compound & symmetry & case & theory & specific surface energy [J/m^2] \\
\hline
SrFeB & P4/nmm & (100) surface, 9.2 Å film & PET-OMat-S (machine-learned potential) & 1.13 \\